Computed values

According to r2SCAN-D4/SMD//B3LYP-D4, HF2⁻ attack on an InCl2(H2O)-OIn(OH)2(H2O) cluster representing In2O3 with In–O bond rupture in aqueous medium (microsolvated by 3 extra waters, 1 mol/L etchant, metal binds the entering ligand first) (remark: this method missed its lab check; the metal has fewer neighbors than in many solids, so may react far more easily than its film; the metal may hold too few waters; ωB97M-V's barriers on metals are below measured ones; forms with a further bridge, which can be much lower, were left out) has a maximum Gibbs energy rise from the reactants or any minimum to a later transition state at 25 °C of 37.6 kJ mol⁻¹ and a lg(k/s⁻¹) per bond from Eyring theory at 25 °C and c(etchant) = 1 mol/L of 6.2.
According to PBE0-D3(BJ)/SMD//B3LYP-D4, the reaction of Ge(OH)3-OH with OH⁻ in water that cleaves its Ge-O bond (with 3 extra explicit water molecules and 1 M etchant, via an associative route) (remark: this method missed its lab check) has a maximum Gibbs energy rise from the reactants or any minimum to a later transition state at 25 °C of 36.5 kJ mol⁻¹ and a lg(k/s⁻¹) per bond from Eyring theory at 25 °C and c(etchant) = 1 mol/L of 6.4.
According to DLPNO-CCSD(T)/CBS//B3LYP-D4 plus ωB97M-V/SMD solvation, oxidation by aqueous HO2⁻ of the Si–H bond in silicon modeled as a Si(SiH3)F2–H cluster (with 3 extra water molecules treated explicitly, 1 mol L⁻¹ etchant, oxidation via a multistep mechanism) (remark: this method missed its lab check) has a maximum Gibbs energy rise from the reactants or any minimum to a later transition state at 25 °C of 62.2 kJ mol⁻¹ and a lg(k/s⁻¹) per bond from Eyring theory at 25 °C and c(etchant) = 1 mol/L of 1.9.
According to LC-ωPBE-D3(BJ)/SMD//B3LYP-D4, the SiH3-SiH3 + NH3 reaction in water (Si–Si cleavage, cluster model of Si) (3 extra explicit H2O, [etchant] = 1 M, direct, adduct-free alternative to the lowest pathway found) (remark: this method missed its lab check; rough, as a constrained structure stands in for a saddle) has a maximum Gibbs energy rise from the reactants or any minimum to a later transition state at 25 °C of 153.4 kJ mol⁻¹.
According to PBE0-D3(BJ)/SMD//B3LYP-D4, the cleavage of the Y-O bond in Y(OH)2(H2O)-OSi(OH)3 (a model cluster for Y silicate) by aqueous H3PO4 (microsolvated by 3 extra waters, 1 mol/L etchant, metal binds the entering ligand first) (remark: this method missed its lab check; the metal has fewer neighbors than in many solids, so may react far more easily than its film; the metal may hold too few waters; ωB97M-V's barriers on metals are below measured ones; forms with a further bridge, which can be much lower, were left out) has a maximum Gibbs energy rise from the reactants or any minimum to a later transition state at 25 °C of 40.6 kJ mol⁻¹.
At the DLPNO-CCSD(T)/CBS//B3LYP-D4 plus ωB97M-V/SMD solvation level, the aqueous cleavage of the Si-Si bond of SiH3-SiH3 (a cluster model of silicon) by F⁻ (6 further explicit waters, etchant at 1 mol/L, an alternative to the lowest path found, direct path with no adduct) (remark: this method missed its lab check; rough, as a constrained structure stands in for a saddle) shows a maximum Gibbs energy rise from the reactants or any minimum to a later transition state at 25 °C of 109.2 kJ mol⁻¹.
At the ωB97M-V/C-PCM//B3LYP-D4 level, the breaking of the Si-O bond in Si(OH)2F-OH with H2PO4⁻ as the aqueous etching species (3 additional explicit H₂O, etchant at 1 mol L⁻¹, alternative pathway (associative) rather than the lowest found) (remark: this method missed its lab check) shows a maximum Gibbs energy rise from the reactants or any minimum to a later transition state at 25 °C of 43.3 kJ mol⁻¹.
According to LC-ωPBE-D3(BJ)/SMD//B3LYP-D4, the aqueous cleavage of the Si-N bond of Si(NH2)2(OH)-NHSiH3 (a cluster model of silicon nitride) by HF (no further explicit waters, etchant at 1 mol/L, associative path) (remark: this method missed its lab check; probably overstates the barrier, as another protonated group would leave first; ωB97M-V's Si-N barriers are far below those from measured etch rates) has a maximum Gibbs energy rise from the reactants or any minimum to a later transition state at 25 °C of 113.9 kJ mol⁻¹ and a lg(k/s⁻¹) per bond from Eyring theory at 25 °C and c(etchant) = 1 mol/L of -7.2.
According to LC-ωPBE-D3(BJ)/SMD//B3LYP-D4, the aqueous cleavage of the Si-O bond of Si(OH)2-O in the ring Si(OH)2O(SiH2O)3 (a cluster model of SiO2) by HF with HCl (3 further explicit waters, etchant at 1 mol/L, its parts already together, an alternative to the lowest path found, associative path) (remark: this method missed its lab check) has a maximum Gibbs energy rise from the reactants or any minimum to a later transition state at 25 °C of 61.0 kJ mol⁻¹.
At the LC-ωPBE-D3(BJ)/SMD//B3LYP-D4 level, Zr–O bond cleavage in Zr(OH)F2-OZr(OH)3 (a cluster model of ZrO2) by F⁻ in aqueous solution (3 additional explicit water molecules, 1 M etchant, alternative to the lowest pathway found, incoming group binds to the metal first) (remark: this method missed its lab check; the metal has fewer neighbors than in many solids, so may react far more easily than its film; the metal may hold too few waters; ωB97M-V's barriers on metals are below measured ones; forms with a further bridge, which can be much lower, were left out) shows a maximum Gibbs energy rise from the reactants or any minimum to a later transition state at 25 °C of 66.4 kJ mol⁻¹.
According to ωB97M-V/C-PCM//B3LYP-D4, H3PO4-mediated Si–O bond hydrolysis in Si(OSiH3)2(OH)–OH (SiO2 cluster model) in water (3 additional explicit H₂O, etchant at 1 mol L⁻¹, alternative pathway (associative) rather than the lowest found) (remark: this method missed its lab check) has a maximum Gibbs energy rise from the reactants or any minimum to a later transition state at 25 °C of 87.6 kJ mol⁻¹.
At the LC-ωPBE-D3(BJ)/SMD//B3LYP-D4 level, the aqueous cleavage of the Si-H bond of Si(SiH3)(OH)2-H (a cluster model of silicon) by HF with H3O⁺ (3 further explicit waters, etchant at 1 mol/L, its parts already together, associative path) (remark: this method missed its lab check) shows a maximum Gibbs energy rise from the reactants or any minimum to a later transition state at 25 °C of 73.0 kJ mol⁻¹ and a log10 of the Eyring rate constant per bond (s⁻¹) at 25 °C and 1 M preassociated etchant of 0.0.
According to ωB97M-V/C-PCM//B3LYP-D4, the aqueous reaction in which the ClO⁻ anion oxidizes the germanium–silicon bond of the SiGe model cluster GeH2(OH)-SiH3 (3 additional explicit waters, etchant concentration 1 mol L⁻¹, via a stepwise oxidation mechanism, not the lowest route located) (remark: this method missed its lab check; only the oxidant's O transfer was searched, and its Cl transfer may be much faster; ωB97M-V's barriers for Ge and SiGe are far above those from measured etch rates) has a maximum Gibbs energy rise from the reactants or any minimum to a later transition state at 25 °C of 40.5 kJ mol⁻¹.
At the PBE0-D3(BJ)/SMD//B3LYP-D4 level, Si–Si bond scission by OH⁻ in water for the silicon model cluster SiH(SiH3)2–SiH3 (with 3 extra explicit water molecules and 1 M etchant, via an associative route) (remark: this method missed its lab check) shows a maximum Gibbs energy rise from the reactants or any minimum to a later transition state at 25 °C of 61.0 kJ mol⁻¹ and a lg(k/s⁻¹) per bond from Eyring theory at 25 °C and c(etchant) = 1 mol/L of 2.1.
At the PBE0-D3(BJ)/SMD//B3LYP-D4 level, the reaction in which H2O2 in water oxidizes the zinc–selenium bond of the ZnSe model cluster Zn(OH)(H2O)2-SeH (with 3 extra water molecules treated explicitly, 1 mol L⁻¹ etchant, oxidation via a multistep mechanism) (remark: this method missed its lab check; the metal has fewer neighbors than in many solids, so may react far more easily than its film; the metal may hold too few waters; ωB97M-V's barriers on metals are below measured ones) shows a maximum Gibbs energy rise from the reactants or any minimum to a later transition state at 25 °C of 103.0 kJ mol⁻¹ and a lg(k/s⁻¹) per bond from Eyring theory at 25 °C and c(etchant) = 1 mol/L of -5.3.
According to PBE0-D3(BJ)/SMD//B3LYP-D4, Si–Si bond scission by OH⁻ in water for the silicon model cluster Si(SiH3)F2–SiH3 (no additional explicit H2O molecules, 1 mol/L etchant, associative route) (remark: this method missed its lab check; with so few waters the barrier may be far off) has a maximum Gibbs energy rise from the reactants or any minimum to a later transition state at 25 °C of 34.7 kJ mol⁻¹ and a lg(k/s⁻¹) per bond from Eyring theory at 25 °C and c(etchant) = 1 mol/L of 6.7.
At the r2SCAN-D4/SMD//B3LYP-D4 level, the aqueous cleavage of the Si-O bond of Si(OH)2F-OSiH3 (a cluster model of SiO2) by water (2 further explicit waters, in pure water, associative path) (remark: this method missed its lab check) shows a maximum Gibbs energy rise from the reactants or any minimum to a later transition state at 25 °C of 49.0 kJ mol⁻¹ and a log10 of the pseudo-first-order Eyring rate constant per bond in s⁻¹ at 25 °C in pure water of 4.2.
At the LC-ωPBE-D3(BJ)/SMD//B3LYP-D4 level, breaking of the Si-Si bond in the anionic cluster Si(OH)3-SiH2BH3⁻ by OH⁻ in water (B-doped silicon modelled as a cluster) (with 3 extra explicit water molecules and 1 M etchant, via an associative route) (remark: this method missed its lab check; continuum solvation is poor at so high a charge) shows a maximum Gibbs energy rise from the reactants or any minimum to a later transition state at 25 °C of 97.7 kJ mol⁻¹ and a lg(k/s⁻¹) per bond from Eyring theory at 25 °C and c(etchant) = 1 mol/L of -4.3.
According to PBE0-D3(BJ)/SMD//B3LYP-D4, water attack facilitated by H3PO4(aq) on the SiN_x model cluster Si(NHSiH3)2(NH2)-NHSiH3 with rupture of the Si–N bond (with 3 extra explicit water molecules and 1 M etchant, via an associative route) (remark: this method missed its lab check; another of the molecules may react from a side branch more easily; ωB97M-V's Si-N barriers are far below those from measured etch rates) has a maximum Gibbs energy rise from the reactants or any minimum to a later transition state at 25 °C of 40.2 kJ mol⁻¹ and a lg(k/s⁻¹) per bond from Eyring theory at 25 °C and c(etchant) = 1 mol/L of 5.8.
According to ωB97M-V/SMD//B3LYP-D4, the scission of the Si-N bond of Si(NH2)(OH)2-NH2 (a Si3N4 model cluster) by H2PO4⁻ in aqueous solution (3 additional explicit H₂O, etchant at 1 mol L⁻¹, alternative pathway (associative) rather than the lowest found) (remark: this method missed its lab check; ωB97M-V's Si-N barriers are far below those from measured etch rates) has a maximum Gibbs energy rise from the reactants or any minimum to a later transition state at 25 °C of 30.8 kJ mol⁻¹.
At the PBE0-D3(BJ)/SMD//B3LYP-D4 level, HF2⁻ attack on a Hf(OH)3-OHf(OH)3 cluster representing HfO2 with Hf–O bond rupture in aqueous medium (microsolvated by 4 extra waters, 1 mol/L etchant, metal binds the entering ligand first) (remark: this method missed its lab check; the metal has fewer neighbors than in many solids, so may react far more easily than its film; the metal may hold too few waters; ωB97M-V's barriers on metals are below measured ones; forms with a further bridge, which can be much lower, were left out) shows a maximum Gibbs energy rise from the reactants or any minimum to a later transition state at 25 °C of 54.7 kJ mol⁻¹ and a lg(k/s⁻¹) per bond from Eyring theory at 25 °C and c(etchant) = 1 mol/L of 3.2.
According to LC-ωPBE-D3(BJ)/SMD//B3LYP-D4, Si–H bond oxidation by peracetic acid (PAA) in water for the SiH(GeH3)(OH)-H cluster model of SiGe (concerted oxidation pathway, an alternative to the lowest one located, 3 additional explicit waters, etchant concentration 1 mol/L) (remark: this method missed its lab check) has a maximum Gibbs energy rise from the reactants or any minimum to a later transition state at 25 °C of 154.1 kJ mol⁻¹.
At the ωB97M-V/C-PCM//B3LYP-D4 level, the aqueous SiH(GeH3)2-OH + HF + H3O⁺ reaction (Si–O cleavage, SiGe cluster model) (explicit solvation by 3 extra waters, 1 molar etchant in preassociated form, associative channel) (remark: this method missed its lab check) shows a maximum Gibbs energy rise from the reactants or any minimum to a later transition state at 25 °C of 47.5 kJ mol⁻¹ and a log10 of the Eyring rate constant per bond (s⁻¹) at 25 °C and 1 M preassociated etchant of 4.5.
According to ωB97M-V/SMD//B3LYP-D4, the aqueous cleavage of the Si-N bond of Si(NH2)3-NH2 (a cluster model of silicon nitride) by F⁻ (4 further explicit waters, etchant at 1 mol/L, associative path) (remark: this method missed its lab check; ωB97M-V's Si-N barriers are far below those from measured etch rates) has a maximum Gibbs energy rise from the reactants or any minimum to a later transition state at 25 °C of 52.9 kJ mol⁻¹, a lg(k/s⁻¹) per bond from Eyring theory at 25 °C and c(etchant) = 1 mol/L of 3.5 and a log10 of the dilute-limit bimolecular TST rate constant per bond in M⁻¹ s⁻¹ at 25 °C of 3.5.
At the ωB97M-V/C-PCM//B3LYP-D4 level, the aqueous cleavage of the Si-C bond of SiF3-C≡CH (a cluster model of a low-k film, as made or after a plasma) by acid hydrolysis with H3O⁺ (3 further explicit waters, etchant at 1 mol/L, associative path) (remark: this method missed its lab check; probably too high, as the hydronium must stay beside the bond) shows a maximum Gibbs energy rise from the reactants or any minimum to a later transition state at 25 °C of 142.7 kJ mol⁻¹ and a lg(k/s⁻¹) per bond from Eyring theory at 25 °C and c(etchant) = 1 mol/L of -12.2.
According to r2SCAN-D4/SMD//B3LYP-D4, OH⁻ attack on a GeH2(SiH3)-SiH3 cluster representing SiGe with Ge–Si bond rupture in aqueous medium (1 M etchant, +4 explicit H2O, direct reaction, no adduct formed) (remark: this method missed its lab check; ωB97M-V's barriers for Ge and SiGe are far above those from measured etch rates) has a maximum Gibbs energy rise from the reactants or any minimum to a later transition state at 25 °C of 126.5 kJ mol⁻¹ and a lg(k/s⁻¹) per bond from Eyring theory at 25 °C and c(etchant) = 1 mol/L of -9.4.
At the r2SCAN-D4/SMD//B3LYP-D4 level, the aqueous oxidation of the Si-Si bond of Si(SiH3)F2-SiH3 (a cluster model of silicon) by HO2⁻ (6 further explicit waters, etchant at 1 mol/L, multistep oxidation) (remark: this method missed its lab check; another of the molecules may react from a side branch more easily) shows a maximum Gibbs energy rise from the reactants or any minimum to a later transition state at 25 °C of 21.5 kJ mol⁻¹ and a lg(k/s⁻¹) per bond from Eyring theory at 25 °C and c(etchant) = 1 mol/L of 9.0.
At the ωB97M-V/SMD//B3LYP-D4 level, the cleavage of the W–O bond by H2O2 (O–O bond retained) in water for the WO2(OH)-OWO2OH cluster model of WO3 (microsolvated by 3 extra waters, 1 mol/L etchant, metal binds the entering ligand first) (remark: this method missed its lab check; the metal has fewer neighbors than in many solids, so may react far more easily than its film; the metal may hold too few waters; ωB97M-V's barriers on metals are below measured ones; forms with a further bridge, which can be much lower, were left out) shows a maximum Gibbs energy rise from the reactants or any minimum to a later transition state at 25 °C of 58.4 kJ mol⁻¹ and a lg(k/s⁻¹) per bond from Eyring theory at 25 °C and c(etchant) = 1 mol/L of 2.6.
According to r2SCAN-D4/SMD//B3LYP-D4, the aqueous cleavage of the Ge-H bond of GeH2(GeH3)-H (a cluster model of germanium) by acid hydrolysis with H3O⁺ (1 M etchant, +3 explicit H2O, direct reaction, no adduct formed) (remark: this method missed its lab check; ωB97M-V's barriers for Ge and SiGe are far above those from measured etch rates) has a maximum Gibbs energy rise from the reactants or any minimum to a later transition state at 25 °C of 132.7 kJ mol⁻¹ and a lg(k/s⁻¹) per bond from Eyring theory at 25 °C and c(etchant) = 1 mol/L of -10.5.
According to DLPNO-CCSD(T)/CBS//B3LYP-D4 plus ωB97M-V/SMD solvation, hydrolysis of the Ge–O bond of Ge(OH)3-OSiH3 (a cluster model of SiGe oxide) in aqueous solution (etchant at 1 mol/L, no additional explicit waters, direct adduct-free path) (remark: this method missed its lab check) has a maximum Gibbs energy rise from the reactants or any minimum to a later transition state at 25 °C of 122.1 kJ mol⁻¹ and a log10 of the pseudo-first-order Eyring rate constant per bond in s⁻¹ at 25 °C in pure water of -8.6.
At the DLPNO-CCSD(T)/CBS//B3LYP-D4 plus ωB97M-V/SMD solvation level, the Si etch reaction in which HF2⁻(aq) accompanied by NH4⁺(aq) cleaves the Si-Si bond of the model cluster SiH2F-SiH3 (explicit solvation by 3 extra waters, 1 molar etchant in preassociated form, associative channel) (remark: this method missed its lab check) shows a maximum Gibbs energy rise from the reactants or any minimum to a later transition state at 25 °C of 81.5 kJ mol⁻¹ and a log10 of the Eyring rate constant per bond (s⁻¹) at 25 °C and 1 M preassociated etchant of -1.5.
According to PBE0-D3(BJ)/SMD//B3LYP-D4, the breaking of the silicon–germanium bond of Si(GeH3)2(OH)-GeH3, a cluster mimicking SiGe, by the F⁻ anion with the NH4⁺ cation in water (explicit solvation by 3 extra waters, 1 molar etchant in preassociated form, associative channel) (remark: this method missed its lab check; ωB97M-V's barriers for Ge and SiGe are far above those from measured etch rates) has a maximum Gibbs energy rise from the reactants or any minimum to a later transition state at 25 °C of 51.1 kJ mol⁻¹ and a log10 of the Eyring rate constant per bond (s⁻¹) at 25 °C and 1 M preassociated etchant of 3.8.